Simulation summary

r²SCAN gives Li3Zn2PtO6 in C2/m a volume of 9.3 A^3/atom. r²SCAN predicts that Mg3ZnSn3 in Cmmm has a real part of the dielectric function at 633 nm of -19 and an ε2 at 633 nm of 12.